Within B2GP-PLYP-D3(BJ)//ωB97X-D3(BJ), the gas-phase ion-pair dissociation e⁻ + ScCl₃(OH₂) → ScCl₂(OH₂)⁺ + Cl⁻ + e⁻ (remark: not checked against measurements) is found to have a thermochemical threshold energy at 0 K of 8.01 eV.

the gas-phase ion-pair dissociation e⁻ + Ni(O)H → NiH⁺ + O⁻ + e⁻ was studied in PBE0-D3(BJ)//ωB97X-D3(BJ) (remark: not checked against measurements; a ground state's spin is unsure), where its thermochemical threshold energy at 0 K equals 10.12 eV.

Within r2SCAN-D4//ωB97X-D3(BJ), dissociative electron attachment to gas-phase SbH₂F yielding F⁻ and SbH₂ (remark: not checked against measurements) is found to have a thermochemical threshold energy at 0 K of 1.00 eV.

Within r2SCAN-D4//ωB97X-D3(BJ), the dissociative attachment of a free electron to GeCl₂ (gas phase, products GeCl⁻ and Cl) (remark: not checked against measurements) is found to have a thermochemical threshold energy at 0 K of 2.72 eV.

the gas-phase ion-pair dissociation e⁻ + TiOF → TiF⁺ + O⁻ + e⁻ was studied in B2GP-PLYP-D3(BJ)//ωB97X-D3(BJ) (remark: not checked against measurements), where its thermochemical threshold energy at 0 K equals 12.46 eV.

Within PBE0-D3(BJ)//ωB97X-D3(BJ), the dissociative attachment of a free electron to TaOF (gas phase, products TaF⁻ and O) (remark: not checked against measurements) is found to have a thermochemical threshold energy at 0 K of 7.12 eV.

dissociative electron attachment to gas-phase ScCl₃(CO) yielding Cl⁻ and ScCl₂(CO) was studied in CCSD(T)//ωB97X-D3(BJ) (remark: not checked against measurements), where its thermochemical threshold energy at 0 K equals 1.57 eV.

formation of the CH₃CCH₂⁺ fragment ion via e⁻ + CH₃CF=CH₂ → CH₃CCH₂⁺ + F + 2e⁻ in the gas phase (parent molecule: 2-fluoropropene) was studied in CCSD(T)//ωB97X-D3(BJ), where its thermochemical threshold energy at 0 K equals 12.87 eV.

ReI₄⁺ formation from gas-phase ReI₅ (e⁻ + ReI₅ → ReI₄⁺ + I + 2e⁻) was studied in ωB97M-V//ωB97X-D3(BJ) (remark: not checked against measurements), where its thermochemical threshold energy at 0 K equals 8.83 eV.

the reaction TaCl₄(NSi₂H₆)(g) + e⁻ → TaCl₄⁺(g) + NSi₂H₆(g) + 2e⁻ was studied in ωB97M-V//ωB97X-D3(BJ) (remark: not checked against measurements), where its thermochemical threshold energy at 0 K equals 11.08 eV.

the gas-phase dissociative ionization e⁻ + InCl2(NMe2) → InCl(NMe2)⁺ (as loosely held pieces) + Cl + 2 e⁻ was studied in ωB97M-V//ωB97X-D3(BJ) (remark: not checked against measurements), where its thermochemical threshold energy at 0 K equals 9.06 eV.

the gas-phase dissociative electron attachment e⁻ + GaMe(O2CH) → Ga(O2CH)⁻ (rearranged) + CH3 was studied in CCSD(T)//ωB97X-D3(BJ) (remark: not checked against measurements), where its thermochemical threshold energy at 0 K equals 0.93 eV.

Within ωB97M-V//ωB97X-D3(BJ), SiHBr₂⁺ formation from gas-phase SiH₂Br₂ (e⁻ + SiH₂Br₂ → SiHBr₂⁺ + H + 2e⁻) (remark: not checked against measurements) is found to have a thermochemical threshold energy at 0 K of 11.37 eV.

Within r2SCAN-D4//ωB97X-D3(BJ), GeCl⁺ formation from gas-phase GeHCl (e⁻ + GeHCl → GeCl⁺ + H + 2e⁻) (remark: not checked against measurements) is found to have a thermochemical threshold energy at 0 K of 10.19 eV.

NH₂⁻ formation from SnH₃(NH₂) by gas-phase DEA with loss of neutral SnH₃ was studied in ωB97M-V//ωB97X-D3(BJ) (remark: not checked against measurements), where its thermochemical threshold energy at 0 K equals 2.45 eV.

Within r2SCAN-D4//ωB97X-D3(BJ), the gas-phase dissociative electron attachment e⁻ + B(iPr)Cl2 → BCl2⁻ + iPr (remark: not checked against measurements) is found to have a thermochemical threshold energy at 0 K of 2.71 eV.

Within r2SCAN-D4//ωB97X-D3(BJ), electron ionization of gaseous Rh(SiH₃)(CO)₂ with neutral loss of Rh(CO)₂ to leave SiH₃⁺ and 2 free electrons (remark: not checked against measurements) is found to have a thermochemical threshold energy at 0 K of 11.11 eV.

dissociative electron attachment to gas-phase RuI₂(CO)₂ yielding I⁻ and RuI(CO)₂ was studied in CCSD(T)//ωB97X-D3(BJ) (remark: not checked against measurements), where its thermochemical threshold energy at 0 K equals -0.85 eV.

Within r2SCAN-D4//ωB97X-D3(BJ), dissociative electron attachment to gas-phase SiF₂I₂ yielding F⁻ and SiFI₂ (remark: not checked against measurements) is found to have a thermochemical threshold energy at 0 K of 2.99 eV.

the gas-phase dissociative ionization e⁻ + GeMe(NH2)3 → Ge(NH2)3 + CH3⁺ + 2 e⁻ was studied in r2SCAN-D4//ωB97X-D3(BJ) (remark: not checked against measurements), where its thermochemical threshold energy at 0 K equals 13.14 eV.

Within r2SCAN-D4//ωB97X-D3(BJ), the gas-phase ion-pair formation e⁻ + AlH2(PH3) → AlH(PH3)⁺ + H⁻ + e⁻ (remark: not checked against measurements) is found to have a thermochemical threshold energy at 0 K of 8.72 eV.

the gas-phase dissociative ionization e⁻ + Ge(SMe)4 → Ge(SMe)3⁺ + SMe + 2 e⁻ was studied in ωB97M-V//ωB97X-D3(BJ) (remark: not checked against measurements), where its thermochemical threshold energy at 0 K equals 9.36 eV.

the gas-phase dissociative electron attachment e⁻ + HiPr-fmd → iPr-fmd + H⁻ (parent molecule: N,N'-diisopropylformamidine) was studied in PBE0-D3(BJ)//ωB97X-D3(BJ) (remark: not checked against measurements), where its thermochemical threshold energy at 0 K equals 3.37 eV.

Within PBE0-D3(BJ)//ωB97X-D3(BJ), the gas-phase dissociative electron attachment e⁻ + W(CO)4(CNMe) → W(CO)4 + CNMe⁻ (as loosely held pieces) (CNMe: methyl isocyanide) (remark: not checked against measurements) is found to have a thermochemical threshold energy at 0 K of 2.56 eV.

Within PBE0-D3(BJ)//ωB97X-D3(BJ), the gas-phase ion-pair formation e⁻ + BCl3(py) → BCl2(py)⁺ + Cl⁻ + e⁻ (py: pyridine) (remark: not checked against measurements) is found to have a thermochemical threshold energy at 0 K of 6.20 eV.

Within B2GP-PLYP-D3(BJ)//ωB97X-D3(BJ), the gas-phase dissociative ionization e⁻ + AlF3(OMe2) → AlF3⁺ + Me2O + 2 e⁻ (remark: not checked against measurements) is found to have a thermochemical threshold energy at 0 K of 15.93 eV.

the gas-phase dissociative electron attachment e⁻ + CHCl=CHCl → CHClCCl⁻ (as loosely held pieces) + H (parent molecule: (Z)-1,2-dichloroethylene) was studied in r2SCAN-D4//ωB97X-D3(BJ) (remark: not checked against measurements), where its thermochemical threshold energy at 0 K equals 1.79 eV.

Within PBE0-D3(BJ)//ωB97X-D3(BJ), CH₂⁻ formation from CH₂SiH₃ by gas-phase DEA with loss of neutral SiH₃ (parent molecule: silylmethyl radical) (remark: not checked against measurements) is found to have a thermochemical threshold energy at 0 K of 3.54 eV.

Within CCSD(T)//ωB97X-D3(BJ), WOBr₂⁺ formation from gas-phase WO₂Br₂ (e⁻ + WO₂Br₂ → WOBr₂⁺ + O + 2e⁻) (remark: not checked against measurements; some of this molecule's thresholds have a large triples correction) is found to have a thermochemical threshold energy at 0 K of 15.54 eV.

the gas-phase dissociative electron attachment e⁻ + HOBr → OH + Br⁻ was studied in CCSD(T)//ωB97X-D3(BJ) (remark: not checked against measurements), where its thermochemical threshold energy at 0 K equals -1.19 eV.

Within r2SCAN-D4//ωB97X-D3(BJ), dissociative electron attachment to gas-phase MoH₂Cl₂ yielding H⁻ and MoHCl₂ (remark: not checked against measurements) is found to have a thermochemical threshold energy at 0 K of 1.89 eV.

the dissociative attachment of a free electron to MoF₄Cl (gas phase, products MoF₃Cl⁻ and F) was studied in CCSD(T)//ωB97X-D3(BJ) (remark: not checked against measurements; some of this molecule's thresholds have a large triples correction), where its thermochemical threshold energy at 0 K equals 1.31 eV.